Simulation summary

With DFT-HSE06, we obtain for SrBeGe$_{2}$O$_{6}$ in No. 15 a calculated direct band gap of 5.18 eV and a calculated band gap including spin-orbit coupling of 5.06 eV.
With DFT-r2SCAN, we obtain for ThGa in No. 62 a modulus of hydrostatic compression of 79.3 GPa.